First-principles data

ScInN2 in Pmm2, orthorhombic, neutral In-on-Sc antisite (InSc) (site 3 of 3), 24-site supercell; r2SCAN meta-GGA; mean outward relaxation of the nearest neighbours around the defect 0.036 angstrom; max. displacement of host atoms 0.052 angstrom
Mg2GaAl3O8 in R-3m, rhombohedral, neutral Al-on-Mg antisite (AlMg), 28-site supercell; r2SCAN meta-GGA; mean outward relaxation of the nearest neighbours around the defect -0.133 angstrom; max. displacement of host atoms 0.178 angstrom
LiB2C4 in Cmmm, orthorhombic, neutral Li vacancy (VLi), 28-site supercell; DFT (PBE); mean outward relaxation of the nearest neighbours around the defect 0.021 angstrom; max. displacement of host atoms 0.039 angstrom
TiWN in P31m, trigonal, neutral W-on-Ti antisite (WTi), 27-site supercell; DFT (PBE); mean outward relaxation of the nearest neighbours around the defect 0.016 angstrom; max. displacement of host atoms 0.033 angstrom
C15 HfZn2, neutral Zn vacancy (VZn), 24-site supercell; r2SCAN meta-GGA; mean outward relaxation of the nearest neighbours around the defect -0.059 angstrom; max. displacement of host atoms 0.062 angstrom
Sn5SiGe6 in P3m1, trigonal, neutral Sn vacancy (VSn) (site 1 of 5), 36-site supercell; DFT (PBEsol); mean outward relaxation of the nearest neighbours around the defect -0.580 angstrom; max. displacement of host atoms 0.597 angstrom
GaAs, neutral Ga vacancy (VGa), 32-site supercell; DFT (PBEsol); mean outward relaxation of the nearest neighbours around the defect -0.290 angstrom; max. displacement of host atoms 0.290 angstrom
Ba2SbI in P3m1, trigonal, neutral Sb-on-I antisite (SbI), 36-site supercell; DFT (PBEsol); mean outward relaxation of the nearest neighbours around the defect -0.057 angstrom; max. displacement of host atoms 0.139 angstrom
MgZnAl4O8 in F-43m, cubic, neutral O vacancy (VO) (next to 3 Al and 1 Mg), 28-site supercell; DFT (PBE); mean outward relaxation of the nearest neighbours around the defect -0.047 angstrom; max. displacement of host atoms 0.182 angstrom
ZrNb2CN2 in I4/mmm, tetragonal, neutral Nb vacancy (VNb), 30-site supercell; DFT (PBEsol); mean outward relaxation of the nearest neighbours around the defect 0.084 angstrom; max. displacement of host atoms 0.177 angstrom
Mg3Sn in Pm-3m, neutral Mg-on-Sn antisite, 32-atom cell; r2SCAN meta-GGA; mean outward relaxation of the nearest neighbours around the defect 0.015 angstrom; max. displacement of host atoms 0.019 angstrom
PtPdTe2Se2 in Pm, monoclinic, neutral Pt-on-Se antisite (PtSe) (next to 1 Pd and 2 Pt), 24-site supercell; DFT (PBE); mean outward relaxation of the nearest neighbours around the defect -0.035 angstrom; max. displacement of host atoms 0.384 angstrom